Computed values

| compound | symmetry | case | method | nearest-neighbour P–As distance, charge state +2 [Å] | off-centre displacement of the P atom at charge +2 [Å] | nearest-neighbour P–As distance, charge state 0 [Å] | off-centre displacement of the P atom at charge 0 [Å] |
|---|---|---|---|---|---|---|---|
| Ga7AlAs8 | F-43m | P on Al's site, an ordered alloy | HSE06 | 2.38 | 0.01 | 2.43 | 0.18 |